First-principles data

When Y3RuSi3 (C2/m) is calculated with DFT (r2SCAN), the single-crystal elastic constant C46 is -0.4 GPa.

We ran r2SCAN+rVV10 on PSeS3 (P21/c) and found that its single-crystal elastic constant C46 is -4.3 GPa.

When Ag3ZnGaAl (P21/m) is calculated with DFT (r2SCAN), the single-crystal elastic constant C46 is -6.4 GPa.

When Sr3Mg2Zn4 (C2/m) is calculated with DFT (r2SCAN), the single-crystal elastic constant C11 is 38.6 GPa, the single-crystal elastic constant C12 is 36.0 GPa, the single-crystal elastic constant C13 is 19.1 GPa, the single-crystal elastic constant C22 is 44.8 GPa, the single-crystal elastic constant C23 is 28.8 GPa and the single-crystal elastic constant C33 is 41.2 GPa.

When Bi5Se8 (F-43m) is calculated with r2SCAN+rVV10, the single-crystal elastic constant C11 is 37.9 GPa, the single-crystal elastic constant C12 is 27.8 GPa and the single-crystal elastic constant C44 is 4.0 GPa.

We ran DFT (r2SCAN) on CaSn2O5 (P-1) and found that its single-crystal elastic constant C11 is 255 GPa, its single-crystal elastic constant C12 is 131 GPa, its single-crystal elastic constant C13 is 92.6 GPa, its single-crystal elastic constant C22 is 203 GPa, its single-crystal elastic constant C23 is 107 GPa and its single-crystal elastic constant C33 is 221 GPa.

When Zr4Re2N (Fd-3m) is calculated with DFT (r2SCAN), the single-crystal elastic constant C11 is 302 GPa, the single-crystal elastic constant C12 is 139 GPa and the single-crystal elastic constant C44 is 83.8 GPa.

We ran DFT (r2SCAN) on GeO2 (C2) and found that its single-crystal elastic constant C44 is 17.5 GPa, its single-crystal elastic constant C55 is 20.3 GPa, its single-crystal elastic constant C66 is 12.6 GPa, its single-crystal elastic constant C15 is 0.0 GPa, its single-crystal elastic constant C25 is -9.0 GPa and its single-crystal elastic constant C35 is -3.4 GPa.

We ran DFT (r2SCAN) on Mo2RuB2 (Pnnm) and found that its single-crystal elastic constant C11 is 511 GPa, its single-crystal elastic constant C12 is 193 GPa, its single-crystal elastic constant C13 is 232 GPa, its single-crystal elastic constant C22 is 566 GPa, its single-crystal elastic constant C23 is 224 GPa and its single-crystal elastic constant C33 is 493 GPa.

We ran r2SCAN+rVV10 on K2Sc2ZrS6 (C2/m) and found that its single-crystal elastic constant C11 is 105 GPa, its single-crystal elastic constant C12 is 27.9 GPa, its single-crystal elastic constant C13 is 19.3 GPa, its single-crystal elastic constant C22 is 109 GPa, its single-crystal elastic constant C23 is 21.4 GPa and its single-crystal elastic constant C33 is 67.6 GPa.

We ran DFT (r2SCAN) on hydroboracite (CaMgB6O8(OH)6·3H2O) and found that its single-crystal elastic constant C11 is 125 GPa, its single-crystal elastic constant C12 is 46.3 GPa, its single-crystal elastic constant C13 is 24.2 GPa, its single-crystal elastic constant C22 is 77.3 GPa, its single-crystal elastic constant C23 is 22.8 GPa and its single-crystal elastic constant C33 is 70.9 GPa.

When Tl9CeTe6 (I4/m) is calculated with r2SCAN+rVV10, the single-crystal elastic constant C16 is 0.5 GPa.

When C6H14Cl2MnN2O4 (P21) is calculated with r2SCAN+rVV10, the single-crystal elastic constant C44 is 6.6 GPa, the single-crystal elastic constant C55 is 9.7 GPa, the single-crystal elastic constant C66 is 9.5 GPa, the single-crystal elastic constant C15 is 3.8 GPa, the single-crystal elastic constant C25 is 1.2 GPa and the single-crystal elastic constant C35 is 1.8 GPa.

We ran DFT (r2SCAN) on Ba2PtF6 (Cmce) and found that its single-crystal elastic constant C44 is 24.4 GPa, its single-crystal elastic constant C55 is 8.2 GPa and its single-crystal elastic constant C66 is 8.2 GPa.

When Zn6VO4(PO4)3 (P1) is calculated with DFT (r2SCAN), the single-crystal elastic constant C44 is 27.0 GPa, the single-crystal elastic constant C55 is 26.4 GPa, the single-crystal elastic constant C66 is 26.5 GPa, the single-crystal elastic constant C14 is 4.2 GPa, the single-crystal elastic constant C15 is -1.5 GPa and the single-crystal elastic constant C16 is -1.0 GPa.

When RbAg2FeV2O8 (P-3) is calculated with r2SCAN+U, the single-crystal elastic constant C15 is -3.9 GPa.

When Ba2Au3Al (Pmm2) is calculated with DFT (r2SCAN), the single-crystal elastic constant C44 is 13.1 GPa, the single-crystal elastic constant C55 is 19.9 GPa and the single-crystal elastic constant C66 is 18.3 GPa.

When MgIn3Bi (P-1) is calculated with r2SCAN+rVV10, the single-crystal elastic constant C45 is 1.2 GPa, the single-crystal elastic constant C46 is 1.1 GPa and the single-crystal elastic constant C56 is 5.3 GPa.

We ran r2SCAN+rVV10 on NiPdTe4 (P2/m) and found that its single-crystal elastic constant C11 is 64.1 GPa, its single-crystal elastic constant C12 is 35.8 GPa, its single-crystal elastic constant C13 is 34.6 GPa, its single-crystal elastic constant C22 is 132 GPa, its single-crystal elastic constant C23 is 50.9 GPa and its single-crystal elastic constant C33 is 133 GPa.

When LaY2Mg3Rh2Pt (Amm2) is calculated with DFT (r2SCAN), the single-crystal elastic constant C44 is 27.6 GPa, the single-crystal elastic constant C55 is 42.2 GPa and the single-crystal elastic constant C66 is 40.8 GPa.

We ran r2SCAN+rVV10 on C2H3N3O4SZn (P-1) and found that its single-crystal elastic constant C45 is -1.2 GPa, its single-crystal elastic constant C46 is 3.7 GPa and its single-crystal elastic constant C56 is 3.9 GPa.

We ran r2SCAN+rVV10 on Ag2MnSiSe4 (I-42m) and found that its single-crystal elastic constant C11 is 68.9 GPa, its single-crystal elastic constant C12 is 52.9 GPa, its single-crystal elastic constant C13 is 51.1 GPa, its single-crystal elastic constant C33 is 75.8 GPa, its single-crystal elastic constant C44 is 14.1 GPa and its single-crystal elastic constant C66 is 20.9 GPa.

When Ba6BiSe4 (Cmcm) is calculated with r2SCAN+rVV10, the single-crystal elastic constant C44 is 13.9 GPa, the single-crystal elastic constant C55 is 19.0 GPa and the single-crystal elastic constant C66 is 28.1 GPa.

We ran r2SCAN+rVV10 on Nb3BrCl7 (Cm) and found that its single-crystal elastic constant C46 is 2.6 GPa.

We ran DFT (r2SCAN) on SrNb4O6 (P4/mmm) and found that its single-crystal elastic constant C11 is 460 GPa, its single-crystal elastic constant C12 is 95.8 GPa, its single-crystal elastic constant C13 is 96.1 GPa, its single-crystal elastic constant C33 is 375 GPa, its single-crystal elastic constant C44 is 88.2 GPa and its single-crystal elastic constant C66 is 109 GPa.

We ran DFT (r2SCAN) on SrAg2Al5 (Immm) and found that its single-crystal elastic constant C11 is 136 GPa, its single-crystal elastic constant C12 is 46.5 GPa, its single-crystal elastic constant C13 is 33.4 GPa, its single-crystal elastic constant C22 is 146 GPa, its single-crystal elastic constant C23 is 50.8 GPa and its single-crystal elastic constant C33 is 145 GPa.

We ran DFT (r2SCAN) on LiSn (P2/m) and found that its single-crystal elastic constant C11 is 60.8 GPa, its single-crystal elastic constant C12 is 20.4 GPa, its single-crystal elastic constant C13 is 22.3 GPa, its single-crystal elastic constant C22 is 88.5 GPa, its single-crystal elastic constant C23 is 25.3 GPa and its single-crystal elastic constant C33 is 62.2 GPa.

We ran DFT (r2SCAN) on Mg4ZrTa3N8 (R-3m) and found that its single-crystal elastic constant C11 is 490 GPa, its single-crystal elastic constant C12 is 116 GPa, its single-crystal elastic constant C13 is 94.0 GPa, its single-crystal elastic constant C33 is 424 GPa, its single-crystal elastic constant C44 is 125 GPa and its single-crystal elastic constant C14 is 6.8 GPa.

We ran DFT (r2SCAN) on Ti6Fe7Al16 (Fm-3m) and found that its single-crystal elastic constant C11 is 192 GPa, its single-crystal elastic constant C12 is 87.0 GPa and its single-crystal elastic constant C44 is 115 GPa.

We ran DFT (r2SCAN) on ScAu (P21/m) and found that its single-crystal elastic constant C44 is 39.7 GPa, its single-crystal elastic constant C55 is 8.3 GPa, its single-crystal elastic constant C66 is 59.1 GPa, its single-crystal elastic constant C15 is 4.3 GPa, its single-crystal elastic constant C25 is -0.8 GPa and its single-crystal elastic constant C35 is 16.1 GPa.

We ran DFT (r2SCAN) on Ca2IrZn2 (C2/m) and found that its single-crystal elastic constant C46 is 1.8 GPa.

We ran DFT (r2SCAN) on BaMn2AsP (I4mm) and found that its single-crystal elastic constant C11 is 118 GPa, its single-crystal elastic constant C12 is 13.9 GPa, its single-crystal elastic constant C13 is 30.8 GPa, its single-crystal elastic constant C33 is 85.7 GPa, its single-crystal elastic constant C44 is 25.8 GPa and its single-crystal elastic constant C66 is 36.0 GPa.